{"compound": "an O vacancy near the interface of amorphous HfO2 on amorphous In3GaZn2O8", "system": "1.4 Å into the amorphous HfO2 from interface 2, total charge +1, reaction: H in the O vacancy → the vacancy + H on a nearby anion", "method": "HISS", "remark": "one path at one site in one model; not checked against measurements", "forward activation energy [eV]": 1.43, "reverse reaction barrier [eV]": 1.03, "energy difference between final and initial states, E_f − E_i [eV]": 0.40}
{"compound": "SiO2 on Si0.75Ge0.25(001) strained to Si", "system": "Si dangling bond (backed by two Si and one Ge, a model of the Pb1 centre) near the interface, 1.0 Å into the Si0.75Ge0.25 from interface 1, total charge 0, reaction: Si• + H2 → Si-H + H", "method": "RPBE", "remark": "one path at one site in one model; the same calculation in HSE06 missed its lab check", "forward activation energy [eV]": 1.32, "reverse reaction barrier [eV]": 0.19, "energy difference between final and initial states, E_f − E_i [eV]": 1.13}
{"compound": "regular Si-O bond near the a-SiO2/a-InGaZnO4 interface", "system": "0.4 Å into the amorphous InGaZnO4 from interface 1, total charge 0, reaction: Si-O + H2 → Si-H + H-O", "method": "r2SCAN meta-GGA", "remark": "one path at one site in one model; not checked against measurements", "forward activation energy [eV]": 1.74, "reverse reaction barrier [eV]": 1.81, "energy difference between final and initial states, E_f − E_i [eV]": -0.06}
{"compound": "C dangling bond back-bonded to three Si atoms near the interface of SiO2 on the polar faces of 4H-SiC (model 4)", "system": "0.8 Å into the 4H-SiC from interface 2, the C face, (000-1), of 4H-SiC against SiO2, total charge 0, reaction: C• + H2 → C-H + H", "method": "LC-ωPBE", "remark": "one path at one site in one model; the same calculation in HSE06 missed its lab check", "forward activation energy [eV]": 0.47, "reverse reaction barrier [eV]": 0.53, "energy difference between final and initial states, E_f − E_i [eV]": -0.06}
{"compound": "near-interface Si dangling bond (back bonds: 2 N, 1 O) in Si4O5N2 on Si(001)", "system": "1.9 Å into the amorphous Si4O5N2 from interface 1, total charge 0, reaction: Si-H + HCl → Si-Cl + H2", "method": "RPBE", "remark": "one path at one site in one model; not checked against measurements", "forward activation energy [eV]": 1.82, "reverse reaction barrier [eV]": 2.10, "energy difference between final and initial states, E_f − E_i [eV]": -0.28}
{"compound": "a regular Si-O bond near the interface of HfO2/SiO2 on Si0.75Ge0.25(001) strained to Si", "system": "0.5 Å into the amorphous SiO2 from interface 1, the upper (001) face of Si0.75Ge0.25 against SiO2, total charge 0, reaction: Si-O + H2O → Si-OH + H-O", "method": "RPBE", "remark": "one path at one site in one model; not checked against measurements", "forward activation energy [eV]": 2.71}
{"compound": "N dangling bond (backed by two Si) near the interface of Si2N2O on Si(001)", "system": "0.9 Å into the amorphous Si2N2O from interface 1, total charge 0, reaction: N• + H2 → N-H + H", "method": "HISS", "remark": "one path at one site in one model; the dangling bond's spin starts on another atom; the released atom ends up bonded, not free; an end point may not be fully relaxed; more than one step, with one saddle converged; not checked against measurements", "forward activation energy [eV]": 1.07}
{"compound": "V_O near the a-HfO2/a-InGaZn4O7 interface", "system": "5.5 Å into the amorphous HfO2 from interface 2, total charge +2, reaction: H in the O vacancy + H on a nearby anion → the vacancy + H2", "method": "HISS", "remark": "one path at one site in one model; the H2 is bound to the site; more than one step, with one saddle converged; the reactants have a lower arrangement; not checked against measurements", "forward activation energy [eV]": 1.89}
{"compound": "•N≡Ga3 center near the Si3N4 interface with polar Al0.25Ga0.75N surfaces", "system": "0.9 Å into the Al0.25Ga0.75N from interface 2, the N face, (000-1), of Al0.25Ga0.75N against Si3N4, total charge 0, reaction: N• + H2 → N-H + H", "method": "LC-ωPBE", "remark": "one path at one site in one model; the released atom ends up bonded, not free; the start is hardly a minimum; not checked against measurements", "forward activation energy [eV]": 0.10, "energy difference between final and initial states, E_f − E_i [eV]": -1.11}
{"compound": "a Si dangling bond (backed by three O) near the interface of SiO2 on Si(110)", "system": "4.3 Å into the amorphous SiO2 from interface 2, total charge 0, reaction: Si• + HF → Si-F + H", "method": "HISS", "remark": "one path at one site in one model; the released atom ends up bonded, not free; may include a change elsewhere in the stack; the reactants have a lower arrangement; not checked against measurements", "forward activation energy [eV]": 0.54}
{"compound": "an N dangling bond (backed by three Ga) near the interface of Si3N4 on the polar faces of GaN", "system": "0.9 Å into the GaN from interface 2, the N face, (000-1), of GaN against Si3N4, total charge 0, reaction: N• + H2 → N-H + H", "method": "LC-ωPBE", "remark": "one path at one site in one model; the released atom ends up bonded, not free; an end point may not be fully relaxed; more than one step, with one saddle converged; not checked against measurements", "forward activation energy [eV]": 0.38}
{"compound": "regular Al-O bond near the a-Al2O3/a-In3GaZn2O8 interface", "system": "0.0 Å into the amorphous Al2O3 from interface 1, total charge 0, reaction: among the atoms of Al-O + H2, a step that breaks In-O, In-O, Zn-O, O-Al, O-Al, Al-O and H-H and forms Ga-H, Ga-O, In-H, Zn-O, Zn-O, O-Al, O-H and Al-O", "method": "r²SCAN+rVV10", "remark": "one path at one site in one model; a more direct path may be much lower; may include a change elsewhere in the stack; not checked against measurements", "forward activation energy [eV]": 2.54, "reverse reaction barrier [eV]": 2.19}
{"compound": "Si DB with Si_2O backbonding near the interface of HfO2/SiO2/Si(001)", "system": "0.5 Å into the Si from interface 4, the lower (001) face of Si against SiO2, total charge 0, reaction: Si• + H2 → Si-H + H", "method": "RPBE", "remark": "one path at one site in one model; the released atom ends up bonded, not free; the same calculation in HSE06 missed its lab check", "forward activation energy [eV]": 1.07}
{"compound": "regular Si-O bond near the a-La2O3/a-SiO2 interface", "system": "2.7 Å into the amorphous SiO2 from interface 1, total charge 0, reaction: Si-O + H2 → Si-H + H-O", "method": "HSE06 hybrid DFT", "remark": "one path at one site in one model; may include a change elsewhere in the stack; not checked against measurements", "forward activation energy [eV]": 1.84, "reverse reaction barrier [eV]": 1.86, "energy difference between final and initial states, E_f − E_i [eV]": -0.02}
{"compound": "an O vacancy near the interface of Al2O3 on 4H-SiC(0001)", "system": "0.8 Å into the amorphous Al2O3 from interface 1, the Si face, (0001), of 4H-SiC against Al2O3, total charge 0, reaction: the O vacancy + H2 → 2 H on its cations", "method": "HSE06 hybrid DFT", "remark": "one path at one site in one model; not checked against measurements", "forward activation energy [eV]": 0.98, "reverse reaction barrier [eV]": 1.49, "energy difference between final and initial states, E_f − E_i [eV]": -0.51}
{"compound": "Ge dangling bond back-bonded to two Ge and one O near the GeO2/Ge(001) interface", "system": "0.9 Å into the Ge from interface 1, total charge 0, reaction: Ge-H → bare Ge + H on a nearby anion", "method": "HSE06 hybrid DFT", "remark": "one path at one site in one model; not checked against measurements", "forward activation energy [eV]": 0.83, "reverse reaction barrier [eV]": 0.08, "energy difference between final and initial states, E_f − E_i [eV]": 0.75}